{"formula": "intermetallic RbAg2", "sg": "P6/mmm", "xc": "r²SCAN+rVV10", "E_f [eV per atom]": 0.19}
{"formula": "LiZrPtIn", "sg": "F-43m", "xc": "r²SCAN", "E_f [eV per atom]": -0.87}